Computed values

180° DW on (10-10) in wurtzite-type Al$_{0.796}$B$_{0.204}$N, zigzag-type IDB*, one random solid-solution snapshot, N = 216 sites / r²SCAN+rVV10 (remark: not checked against measurements; the path didn't fully converge) / average domain wall migration barrier per unit area for a one-step advance of a flat wall: 443 mJ/m²
(010)-oriented 180° domain boundary in polar orthorhombic Hf$_{0.929}$Y$_{0.036}$Nb$_{0.036}$O$_2$, space group Pca2_1, tetragonal mode changing sign across the wall, no offset between polar layers, locally Pbca, one random occupation of a 168-site cell / r²SCAN+rVV10 (remark: not checked against measurements; its three steps pass no Nb) / mean barrier for the wall to move one step, held flat (with oxygen crossing the cation plane): 289 mJ/m²
180° DW on (10-10) in wurtzite-type Al$_{0.833}$Mg$_{0.083}$Hf$_{0.083}$N, zigzag-type IDB*, one random solid-solution snapshot, N = 216 sites / HSE06 on r²SCAN+rVV10 geometries (remark: not checked against measurements; the path didn't fully converge) / average domain wall migration barrier per unit area for a one-step advance of a flat wall: 351 mJ/m²
(010)-oriented 180° domain boundary in polar orthorhombic Hf$_{0.889}$La$_{0.056}$Ta$_{0.056}$O$_2$, space group Pca2_1, wall type with unswitched tetragonal distortion and zero relative shift of the polar layers, one random distribution of the cations, 216 sites in the model / PBEsol on r²SCAN+rVV10 geometries (remark: not checked against measurements) / mean barrier for the wall to move one step, held flat (with oxygen staying in its cation tetrahedron): 82 mJ/m²